First-principles data

A fluorine-on-sulfur substitution in Cu2CdGeSe2S2 (space group Fmm2) was studied in DD-RSH-CAM, where its (+1/−1) charge transition level above the VBM equals 1.36 eV and its (+1/−1) charge transition level below the CBM equals 0.23 eV.
Ca2Mn2P2N (space group C2/m) was studied in r2SCAN with spin–orbit coupling, where its magnetocrystalline anisotropy coefficient equals 0.031 MJ/m³ and its magnetocrystalline anisotropy energy equals 0.011 meV per magnetic atom.
Within r2SCAN with spin–orbit coupling, V2FeNi (space group P4/mmm) is found to have an orbital contribution to the Fe magnetic moment with spins oriented along the c axis of 0.037 Bohr magnetons and an orbital moment μL of Fe for spins parallel to the a axis of 0.034 Bohr magnetons.
Within r2SCAN+rVV10, NpF5 (space group I4/m) is found to have a ⟨V_Bader⟩(Np) of 15.0 Å3 and a ⟨V_Bader⟩(F) of 14.9 Å3.
A zinc self-interstitial in Zn2WO4 (space group C2/c) was studied in r2SCAN with HSE06 band edges (remark: further charges may be stable), where its (+2/0) charge transition level below the CBM equals 0.70 eV.
YRh5 on 4H-SiC(000-1) was studied in r2SCAN, where its interfacial energy equals -0.56 J m⁻².
Within HSE06 with spin–orbit coupling, p-type carriers in WSeS (space group P-3m1) is found to have a (PF/τ)_max (300 K) of 4.3 ×10¹⁰ W/(m K² s), a (PF/τ)_max (600 K) of 9.5 ×10¹⁰ W/(m K² s) and a (PF/τ)_max (900 K) of 17 ×10¹⁰ W/(m K² s).
A niobium-on-hafnium substitution in SrHfSi3O9 (space group P-6c2) was studied in r2SCAN with HSE06 band edges, where its (+1/0) charge transition level above the VBM equals 4.24 eV, its donor ionization energy (+1/0) equals 2.31 eV and its (0/−1) charge transition level below the CBM equals 1.09 eV.
Within r2SCAN+rVV10 with HSE06 band edges, P6/mmm YSi2(10-10) on I-43d Bi4Si3O12(110) (remark: this method failed a lab check: a barrier's change between two metals on one substrate) is found to have a Schottky barrier Φn of 1.80 eV.
Within r2SCAN with spin–orbit coupling, LiBiMnF6 (space group P-31c) is found to have a magnetocrystalline anisotropy coefficient of -0.27 MJ/m³ and a magnetocrystalline anisotropy energy of -0.21 meV per magnetic atom.
Within r2SCAN with spin–orbit coupling, trirutile ZnSb2O6 is found to have an intrinsic thermopower at 900 K of -668 μV/K.
Within r2SCAN, TbPt2Ge2 (space group P4/nmm) is found to have a hyperbolic bandwidth of 0.00 eV.
Within r2SCAN+rVV10, the S_Si + Si_S antisite pair in SiS2 (space group P2_1/c) (charge: 0) (remark: ends as another defect, in which an exchanged atom lies far from the site that it was given) is found to have a formation energy of a close antisite pair of 4.78 eV.
Within r2SCAN with spin–orbit coupling, MnPd6In5 (space group Cmmm) is found to have an orbital moment μL of Mn for spins parallel to the a axis of 0.011 Bohr magnetons and an orbital moment μL of Mn for b-axis magnetisation of 0.012 Bohr magnetons.
Within r2SCAN+rVV10, RuAuSb6 (space group C2/m) is found to have a Vzz at the Au nucleus of -1.28 ×10²¹ V/m² and an electric field gradient asymmetry η at the gold nucleus of 0.60.
Within HSE06 with spin–orbit coupling, Sn2Sb2Te5 (space group P-3m1) is found to have an intrinsic σ/τ along c at 900 K of 1.3 ×10¹⁸ per Ω m s.
Electrons in Sr3In4Pb (space group Cmcm) was studied in r2SCAN with spin–orbit coupling (remark: The undoped crystal's own electrons and holes change the coefficient by 10 μV/K or more up to 10²¹ per cm³ at 300 K, up to 10²¹ at 600 K and up to 10²¹ at 900 K, and the second set's often at heavier doping and lower temperature too. Those values, of which some even have their sign reversed, hang on the overlap, and on giving electrons and holes the same relaxation time. r2SCAN can close a real gap. HSE06 gives these bands no gap), where its Seebeck coefficient S at T = 600 K and doping concentration 1e+18 cm⁻³ equals 2 μV/K, its Seebeck coefficient S at T = 600 K and doping concentration 1e+19 cm⁻³ equals 2 μV/K and its Seebeck coefficient S at T = 600 K and doping concentration 1e+20 cm⁻³ equals -1 μV/K.
Within r2SCAN+rVV10, RbCaHgCl5 (space group C2/c) is found to have a Vzz at the Hg nucleus of -11.3 ×10²¹ V/m², an electric field gradient asymmetry η at the mercury nucleus of 0.72, a size of the Hg NMR quadrupolar coupling CQ of 106 MHz and a highest nuclear quadrupole resonance frequency of mercury of 57.3 MHz.
Within r2SCAN, Ag4AuO4 (space group I4/m) is found to have a Vzz at the Ag nucleus of -6.41 ×10²¹ V/m², a Vzz at the Au nucleus of 14.9 ×10²¹ V/m², an electric field gradient asymmetry η at the gold nucleus of 0.00, a size of the Au NMR quadrupolar coupling CQ of 198 MHz and a highest nuclear quadrupole resonance frequency of gold of 98.8 MHz.
a Ti3Au/Cd2SeTe(001) Schottky junction was studied in r2SCAN with HSE06 band edges (remark: this method failed its lab check), where its Schottky barrier Φn equals -0.09 eV.
Within r2SCAN with spin–orbit coupling, Y2Co3Ge5 (space group Ibam) is found to have a magnetocrystalline anisotropy coefficient of 0.035 MJ/m³ and a magnetocrystalline anisotropy energy of 0.036 meV per magnetic atom.
Within r2SCAN, Ba3Au4In4 (space group I-43m) is found to have a size of the Au NMR quadrupolar coupling CQ of 119 MHz and a highest nuclear quadrupole resonance frequency of gold of 59.4 MHz.
Within r2SCAN, Na3GdF7 (space group P1) is found to have a volume per atom of 14.0 A^3/atom.
The 197Au Mössbauer effect in Sc4CuAu2Ga (space group R-3m) was studied in r2SCAN, where its gold quadrupole splitting Δ equals 0.04 mm/s, its Vzz at the Au nucleus equals 0.35 ×10²¹ V/m² and its electric field gradient asymmetry η at the gold nucleus equals 0.00.